{"compound": "ordered Sn0.375Si0.125Ge0.5", "space_group": "No. 156", "system": "neutral missing tin atom (V_Sn) (site 1 of 3), supercell size: 32 atoms, reference: pure elements", "method": "DFT-LDA", "energy of formation [eV]": 1.90}
{"compound": "LaFeSi (lanthanum iron silicide)", "space_group": "No. 129", "system": "neutral lanthanum self-interstitial (La_i), supercell size: 24 atoms, reference: pure elements", "method": "PET-OMat-S (machine-learned potential)", "energy of formation [eV]": 2.78}
{"compound": "HfZrTi2O8 (hafnium zirconium titanium oxide)", "space_group": "No. 6", "system": "neutral titanium self-interstitial (Ti_i), supercell size: 24 atoms, reference: pure elements", "method": "MACE-MPA-0+D3(BJ) (machine-learned potential)", "energy of formation [eV]": 1.25}
{"compound": "AlIn3P4", "space_group": "P-43m", "system": "neutral Li interstitial, 32-atom cell, from the pure elements", "method": "MACE-MPA-0 (machine-learned potential)", "energy of formation [eV]": -0.41}
{"compound": "GaAlO3 (gallium aluminum oxide)", "space_group": "No. 148", "system": "neutral missing gallium atom (V_Ga), supercell size: 40 atoms, reference: pure elements", "method": "DFT (PBEsol)", "energy of formation [eV]": 9.20}
{"compound": "YSc3AlN5 (yttrium scandium aluminum nitride)", "space_group": "No. 160", "system": "neutral nitrogen self-interstitial (N_i), supercell size: 30 atoms, reference: pure elements", "method": "SevenNet-l3i5 (machine-learned potential)", "energy of formation [eV]": 1.85}
{"compound": "ferroelectric orthorhombic HfO2", "system": "neutral missing oxygen atom (V_O) (3-fold site), 24-site supercell, μ_O at the O-rich limit", "method": "SevenNet-0 (machine-learned potential)", "energy of formation [eV]": 7.17}
{"compound": "ZrAl3 intermetallic", "space_group": "No. 12", "system": "neutral missing zirconium atom (V_Zr), 32-site supercell, μ_Al at the Al-rich limit", "method": "LAK", "remark": "doubtful: it includes the strain energy of another functional's geometry", "energy of formation [eV]": 0.97}
{"compound": "In2GaAlO6 (indium gallium aluminum oxide)", "space_group": "No. 146", "system": "neutral aluminum-on-gallium antisite defect (Al_Ga), supercell size: 40 atoms, reference: pure elements", "method": "DFT-LDA", "remark": "doubtful: it includes the strain energy of another functional's geometry", "energy of formation [eV]": -2.63}
{"compound": "B2Te5", "space_group": "I4/m", "system": "neutral Cu interstitial, 28-atom cell, Te-rich", "method": "DFT (PBEsol)", "energy of formation [eV]": 0.66}
{"compound": "ordered Ga0.5Al0.5As", "space_group": "No. 26", "system": "neutral aluminum-on-gallium antisite defect (Al_Ga), supercell size: 32 atoms, reference: pure elements", "method": "r2SCAN meta-GGA", "remark": "doubtful: it includes the strain energy of another functional's geometry", "energy of formation [eV]": -0.37}
{"compound": "MoPt intermetallic", "space_group": "No. 187", "system": "neutral molybdenum-on-platinum antisite defect (Mo_Pt), in-plane strain: -1% biaxial, plane: (0001), cell size: 36 atoms, μ_Pt at the Pt-rich limit", "method": "PET-OMAD-S (machine-learned potential)", "energy of formation [eV]": 0.47}